Calculated properties

underdense amorphous InGaZnO4 of density 5.53 g/cm³, Zn atom (bonded to 3 O; to 4 O without the defect; 2.74 Å from the defect) at interstitial H (charge -1; as a hydroxyl; nearest metals Ga at 2.4 Å, Ga at 2.5 Å, Zn at 2.5 Å, Zn at 2.7 Å and In at 2.9 Å) by HSE06 on r2SCAN geometries (remark: such values missed their lab check; a learned potential made the glass; metals trap two of the electrons, and in HSE06 such forms are almost never as stable as charge +1; includes a lasting rearrangement of the glass) => QCC C_Q for Zn-67 53.9 MHz
1,3-CHD/Ru(10-15), 1.35 nm² cell, chd: 1,3-cyclohexadiene by r2SCAN+rVV10//rev-vdW-DF2 (remark: not checked against measurements; a forced packing, past saturation) => mean adsorption energy per adsorbate at 3.7 per nm² (negative values mean binding) -2.09 eV
bare Mo(110) slab, Cl atom (bonded to Hf, and to 2 Mo of the surface) of intact adsorbed HfCl4, coverage 0.89 per nm² by r2SCAN on r2SCAN+rVV10 geometries => Cl Bader charge (ground state) -0.69 e, Q_Bader of Cl (final state, incl. core-hole charge) -0.12 e, gain in QTAIM electron population of the adsorbate due to the core hole (exaggerates the charge transfer) 0.57
reaction [Sb(OH)3] + C5H8O2 ⇌ [Sb(C5H7O2)(OH)2] + H2O in aqueous solution, ligand, in any protonation state: acetylacetonate by r2SCAN-D4/SMD//B3LYP-D4 with 12 explicit outer waters (remark: not checked against measurements, and ωB97M-V/SMD's mean absolute error on binding constants is 1.8 log units) => log10 equilibrium constant (25 °C) -0.2
Cu(111) (clean surface), reaction C4H9S* + H2 → BuSH + H* at a full inhibitor layer of butanethiol (bound by BuSH → C4H9S* + ½ H2; 6.1 per nm²), 1.48 nm² cell by r2SCAN+rVV10 => H–S separation at the saddle point for the bond that forms 1.64 Å, transition-state distance of the cleaved H-H bond 1.09 Å, smallest of the 3 scissile sulfur–copper bond distances at the transition state 2.29 Å, longest sulfur–copper distance in the transition state among the 3 such bonds broken in the reaction 2.96 Å, lower bound on the imaginary frequency along the reaction coordinate at the transition state 1047 cm^-1, ZPE(TS) − ZPE(separated reactants) 0.02 eV
(100) HfF4, reaction Hf* + F* + HNMe2(g) → Hf(NMe2)* + HF(g) at a top Hf atom (originally bonded to 6 F), 1.52 nm² cell by RPBE//r2SCAN+rVV10 (remark: not checked against measurements) => ΔE of ligand uptake 1.18 eV
amorphous In-Ga-Zn-O (In:Ga:Zn = 2:2:1), Ga atom (with a share of the trapped electrons; neighbours O at 1.84, 1.92 and 2.02 Å; nearest metal In at 2.64 Å; 3.41 Å from the defect) at interstitial H (charge -1; as a hydroxyl; nearest metals Ga at 2.7 Å, In at 2.7 Å, In at 2.8 Å, In at 2.9 Å and In at 3.1 Å) by LAK ΔSCF on r2SCAN geometries (remark: not checked against measurements; a learned potential made the glass; metals trap two of the electrons, and in HSE06 such forms are almost never as stable as charge +1; without the cell's charged background, about 0.2 eV higher per unit of positive charge) => XPS chemical shift ΔEb of the Ga 2p level relative to its mean in the defect-free film -0.61 eV
aqueous conversion of [Co(C2H4NO2)(H2O)4]⁺ (octahedral, quartet, ligand bound by 1 O on N and 1 carbonyl O, protonated at amide N) to [Co(C2H4NO2)(H2O)5]⁺ (octahedral, quartet, ligand bound by 1 O on N, protonated at amide N), balanced by liquid water; ligand, in any protonation state: acetohydroxamate by LC-ωPBE-D3(BJ)/SMD//B3LYP-D4 with no outer waters (remark: not checked against measurements) => standard Gibbs energy change at 25 °C 29.4 kJ/mol
amorphous In-Ga-Zn-O (In:Ga:Zn = 4:2:3), O atom (bonded to 4 In; 3.91 Å from the defect) at interstitial H (charge -1; as H on metal; nearest metals In at 2.0 Å, In at 2.0 Å, In at 2.3 Å, Zn at 3.0 Å and Zn at 3.0 Å) by DFT (r2SCAN) (remark: not checked against measurements; a learned potential made the glass; usually not the lowest form at this charge; includes a lasting rearrangement of the glass; without the cell's charged background, about 0.2 eV higher per unit of positive charge; with the core hole its sign may differ) => initial-state O 1s core-level binding energy shift relative to the O average in the defect-free film -0.36 eV, initial-state O 1s core-level binding energy shift relative to the same atom in the defect-free structure 0.10 eV
gas-phase dissociative electron attachment e⁻ + SnCl2(OMe) → SnCl(OMe) + Cl⁻ by ωB97M-V//ωB97X-D3(BJ) (remark: not checked against measurements) => 0 K thermochemical limit for the reaction -1.80 eV
4H-SiC (space group P63mc), N on C's site next to P on Si's site, in its lowest form at each charge by DD-r2SCAN (remark: the pair may not be bound; not checked against measurements) => defect relaxation volume in charge state +2 at EF = E_VBM -4.8 Å^3, defect relaxation volume in charge state +2 at EF = E_CBM -3.9 Å^3, strain derivative of the defect formation energy, dE_f/dε, for biaxial tension in the (001) plane, q = +2, EF at the VBM 56 meV/%, strain derivative of the defect formation energy for uniaxial stress along [100] (tensile strain positive), charge state +2, EF at the VBM, minimum over defect orientations 21 meV/%, formation energy change per unit tensile strain under [100] uniaxial stress, highest value over orientations, q = +2, EF at the valence band maximum 23 meV/%
amorphous Al2O3 with 7.2 OH per 100 Å² of surface, reaction [CH3S]* + MoO2Cl2 → Cl* + [CH3S]MoO2Cl at a full inhibitor layer of methanethiol (bound by MeSH + OH* → CH3S* + H2O; 4.5 per nm²), 1.11 nm² cell by HSE06-D3(BJ)//r2SCAN+rVV10 (remark: not checked against measurements; one patch of a glass that a learned potential made; the slab has a lower form) => reaction energy to the adsorbed products, relative to the separated reactants -1.13 eV, energy of the separated products relative to the separated reactants -0.27 eV
wurtzite GaN with 33.3% Sc on the cation sublattice, (0001) film at +1% biaxial strain, one quasi-random Ga32Sc16N48 cell, single domain by r2SCAN+rVV10 => piezoelectric tensor component e33 at fixed internal coordinates -0.81 C/m², e33^int 2.92 C/m², clamped-ion C33 347 GPa
Ag_4 on clean AlN(10-10), lowest form found, unreacted with the surface by DFT (PBEsol) (remark: the same calculation in r2SCAN+rVV10 missed its lab check) => energy released per atom when isolated adatoms aggregate into the cluster (positive if exothermic) 0.78 eV, ΔE for detaching one adatom to infinite separation on the surface 1.14 eV, formation energy per atom with respect to bulk metal 0.73 eV, per-atom atomisation energy of the adsorbed cluster into gas-phase atoms, leaving the clean slab 2.36 eV, binding energy relative to separate adsorbed clusters of 2 and 2 atoms (positive if bound) 0.37 eV
gas-phase reaction Zr(nBu)(NMe2)3 → ZrH(NMe2)3 + C4H8, C4H8: 1-butene by transition-state theory on r2SCAN-D4//PBE0-D3(BJ) (remark: not checked against measurements) => common logarithm of the unimolecular rate coefficient in the high-pressure limit (s⁻¹), 200 °C -0.8, common logarithm of the unimolecular rate coefficient in the high-pressure limit (s⁻¹), 300 °C 1.6, common logarithm of the unimolecular rate coefficient in the high-pressure limit (s⁻¹), 400 °C 3.3
wurtzite Al0.83Sc0.17N with 2.08% Lu on the cation sublattice, stress-free, one quasi-random Al39Sc8LuN48 cell by DFT (PBEsol) (remark: the same calculation in r2SCAN+rVV10 missed its lab check) => ε∞,⊥ 5.06, high-frequency dielectric constant parallel to the c axis 5.30
Au_3/Si(100)-p(2×2), clean, asymmetric dimers, unreacted with the surface by rev-vdW-DF2 (remark: the same calculation in r2SCAN+rVV10 missed its lab check; may include a change of the surface itself; rests on an intact structure that is metastable against reacting with the surface) => energy of the heaped or upright form less the flat-lying form 1.05 eV
α-cristobalite SiO2(101) with 4.9 single silanols per nm², reaction O-Ru(EtCp)* + N2H4 → O-Ru(NHNH2)* + EtCpH (co-reactant's ligand exchange; following O-H* + Ru(EtCp)(dmpd) → O-Ru(EtCp)* + Hdmpd; the grafted Ru is bonded to one O and one OH of the surface; dmpd = 2,4-dimethylpentadienyl), 1.63 nm² cell by r2SCAN+rVV10 (remark: the reference surface relaxed to a lower form) => product-state bond length of the newly formed Ru–N bond 2.02 Å, product-state bond length of the newly formed H–O bond 0.98 Å
gaseous SiH2(SiMe3), name: dihydrido(trimethylsilyl)silicon by binary-encounter-Bethe (BEB) theory on Hartree-Fock orbitals with an ωB97M-V threshold (remark: not checked against measurements) => electron-impact ionisation rate coefficient for Maxwellian electrons at kT = 2 eV 7.1e-16 m³/s, electron-impact ionisation rate coefficient for Maxwellian electrons at kT = 3 eV 4.5e-15 m³/s, electron-impact ionisation rate coefficient for Maxwellian electrons at kT = 5 eV 2.6e-14 m³/s, electron-impact ionisation rate coefficient for Maxwellian electrons at kT = 10 eV 1.2e-13 m³/s
the aqueous cleavage of the Si-N bond of SiH(OH)2-NHSiH3 (a cluster model of silicon nitride) by HF2⁻, 3 further explicit waters, etchant at 1 mol/L, associative path by r2SCAN-D4/SMD//B3LYP-D4 (remark: this method missed its lab check; the change with temperature is unreliable; ωB97M-V's Si-N barriers are far below those from measured etch rates) => log₁₀(k_TST/s⁻¹) per bond (80 °C, [etchant] = 1 M) 5.3
gas-phase reaction ScCl3(NH3) → ScCl3 + NH3 by r2SCAN-D4//PBE0-D3(BJ) (remark: not checked against measurements) => bond dissociation enthalpy (BDE) at 298 K 151.3 kJ/mol
gaseous MoCl5(py), py: pyridine by ωB97M-V//PBE0-D3(BJ) => ground-state spin multiplicity, M = 2S + 1 2
amorphous In-Ga-Zn-O (In:Ga:Zn = 1:1:2), O atom (bonded to 1 Ga and 2 Zn at 1.83 to 1.94 Å), defect-free, quenched sample 4 by HSE06 on r2SCAN geometries (remark: such values missed their lab check; a learned potential made the glass) => ¹⁷O quadrupole coupling C_Q (eQV_zz/h) 5.09 MHz
Si32C16O48H32 model of organosilicate glass (SiCOH) in which one bridge in four is CH2, reaction Si-C + HF → Si-F + H-C of one molecule with one Si-C bond, at one 1.85 Å bond picked as typical, with the attacked Si bonded to 2 O and 2 C, and the leaving C to 2 H and 2 Si at angles of 105°, 109° and 118° to the bond, at the transition state by r2SCAN+rVV10 (remark: the glass is a bond-switching model) => q_Bader(attacked Si) 3.08 e, Bader effective charge of the departing C atom -1.34 e, QTAIM charge of the molecule's F atom -0.80 e, q_Bader(transferred H) 0.42 e
La3Cu4P4O2 (space group I4/mmm), r2SCAN structure by r2SCAN + SOC => Sharvin conductance per unit area through the (001) plane 0.0605 ×10¹⁵ S/m², Sharvin conductance per unit area through the (100) plane 0.283 ×10¹⁵ S/m², Sharvin conductance per unit area through the (110) plane 0.248 ×10¹⁵ S/m², Sharvin conductance per unit area through the (101) plane 0.281 ×10¹⁵ S/m², Sharvin conductance per unit area through the (111) plane 0.247 ×10¹⁵ S/m²
rock salt AlN with Sc on 4.17% of the cation sites, stress-free, one quasi-random Al46Sc2N48 cell by DFT (r2SCAN) => unit-cell parameter a 4.063 Å
EtOH adsorbed on bare Ti(0001), coverage 0.84 per nm², reacted: split into C2H5O (on Ti) and H (on Ti), 1 O-H bond opened by vdW-DF2 (remark: the same calculation in r2SCAN+rVV10 missed its lab check; other products may be lower) => energy of reactive adsorption from the gas phase, negative for exothermic adsorption -3.58 eV
gaseous Ti(NH3), name: amminetitanium by PBE0-D3(BJ)//ωB97X-D3(BJ) (remark: not checked against measurements) => ionisation energy (vertical) 5.09 eV, adiabatic ionization potential 5.09 eV
(10-14)[1-210] symmetric tilt grain boundary of hcp Re by r2SCAN + Landauer transport (remark: this method missed its lab check; may not be converged) => area-normalized resistance 0.806 fΩ m², electron reflection coefficient R (mean) 53.5 %, Landauer conductance per unit area 0.6633 ×10¹⁵ S/m²
amorphous In-Ga-Zn-O (In:Ga:Zn = 1:2:1), O atom (bonded to 2 Ga and 1 Zn; 2.57 Å from the defect) at an O vacancy (charge +2; the missing O was bonded to 2 Ga and 1 Zn; nearest metals Zn at 2.2 Å, Ga at 2.3 Å, Ga at 2.6 Å, Zn at 3.3 Å and Zn at 3.5 Å) by HSE06 on r2SCAN geometries (remark: such values missed their lab check; a learned potential made the glass) => ¹⁷O quadrupole coupling C_Q (eQV_zz/h) 6.14 MHz
dysprosium sesquioxide (space group Ia-3), Mo dopant on a Dy site, on the 8a site with 6 O neighbours at a mean 2.28 Å by DD-RSH-CAM => highest stable charge state 3 e, lowest stable charge state q -1 e
Ca2MgPt2 (space group Immm), r2SCAN structure, axes a < b < c by hybrid DFT (HSE06) => Sharvin conductance per unit area through the (001) plane 0.399 ×10¹⁵ S/m², Sharvin conductance per unit area through the (100) plane 0.518 ×10¹⁵ S/m², Sharvin conductance per unit area through the (010) plane 0.540 ×10¹⁵ S/m², Sharvin conductance per unit area through the (110) plane 0.537 ×10¹⁵ S/m², Sharvin conductance per unit area through the (101) plane 0.524 ×10¹⁵ S/m², Sharvin conductance per unit area through the (011) plane 0.517 ×10¹⁵ S/m²